monoclinic HfO2 (P21/c), C on O's site next to Si on Hf's site, charge -1, spin 1/2, on the O site with 4 Hf at a mean 2.20 Å, about C1 symmetry, nucleus: O with 3 Hf at 2.03 to 2.14 Å, 3.06 Å from the atom with the most spin by r²SCAN on HSE06 geometries (remark: this charge is never the stable one) => quadrupole coupling eQVzz/h of ¹⁷O -0.71 MHz, net spin on the atom (in its Voronoi cell) 0.029 electrons
α-Al2O3 (R-3c), Mg on Al's site next to Y on Al's site, charge +2, spin 3/2, about C1 symmetry, nucleus: O with 2 Al at 1.91 to 1.92 Å, 1 Mg at 2.00 Å, 1 Y at 2.12 Å and 1 O at 2.18 Å, 2.62 Å from the atom with the most spin by r²SCAN on HSE06 geometries => quadrupole coupling eQVzz/h of ¹⁷O -4.46 MHz, net spin on the atom (in its Voronoi cell) 0.301 electrons
monoclinic ZrO2 (P21/c), Co on Zr's site, charge 0, spin 5/2, about C1 symmetry, nucleus: O with 3 Zr at 2.13 to 2.30 Å and 1 Co at 2.15 Å, 2.15 Å from the atom with the most spin by r²SCAN on HSE06 geometries => quadrupole coupling eQVzz/h of ¹⁷O -1.48 MHz, net spin on the atom (in its Voronoi cell) 0.091 electrons